DFT results

| Compound | Symmetry | Functional | Remark | ΔH_mix relative to VS (Pnma) and VSe (Pnma) [meV/atom] |
|---|---|---|---|---|
| V₂SeS | Pmc2₁, no. 26 | SCAN | doubtful: it includes the strain energy of another functional's geometry | 26.05 |